DFT results

LuF₃ (lutetium(III) fluoride) in No. 164 by DFT (LDA) -> lowest optical phonon at the zone centre (negative if imaginary) 128.0 cm⁻¹
Lu₂GaAlO₆ in No. 146 by MACE-MPA-0 (machine-learned potential) -> lowest optical phonon at the zone centre (negative if imaginary) 125.1 cm⁻¹